First-principles data

| Crystal | Space group | Case | Method | Remark | Isotropic ⁵⁷Fe hyperfine coupling a [MHz] | Axial ⁵⁷Fe hyperfine coupling b (A∥ = a + 2b) [MHz] |
|---|---|---|---|---|---|---|
| β-gallia | - | tin dopant on a gallium site paired with an iron dopant on a gallium site, charge +1, spin 5/2, on the Ga site with 6 O at a mean 2.00 Å and the Ga site with 6 O at a mean 2.00 Å, about C1 symmetry, nucleus: Fe with 6 O at 1.93 to 2.18 Å, part of the defect and with the most spin | HSE06 | transition-metal guests' couplings missed their lab check; the orbital term is left out, and may be large | -20.6 | 0.10 |
| zinc-blende carborundum | - | iron dopant on a silicon site, 3C polytype, charge +2, spin 1, about Td symmetry, nucleus: Fe with 4 C at 1.91 Å, part of the defect and with the most spin | HSE06 | transition-metal guests' couplings missed their lab check; may be spin-contaminated; the orbital term is left out, and may be large | -7.30 | 0.00 |
| wurtzite gallium(III) nitride | P6_3mc | iron dopant on a gallium site paired with an arsenic dopant on a nitrogen site, charge 0, spin 5/2, about C3v symmetry, nucleus: Fe with 3 N at 1.95 Å and 1 As at 2.30 Å, part of the defect and with the most spin | r2SCAN on HSE06 geometries | transition-metal guests' couplings missed their lab check; the orbital term is left out, and may be large | -8.16 | -0.49 |